Task: estimate the LDA result for the barium scandium ruthenium oxide Ba₂ScRuO₆ (space group Fm3̄m) (remark: not the ground state).
Answer: net spin moment 0.19 μ_B/atom

Q: What does SevenNet-0 (machine-learned potential) give for the sodium scandium bismuth oxide NaSc₂BiO₆ (space group R3)?
A: The volume per atom is 13.2 Å^3/atom.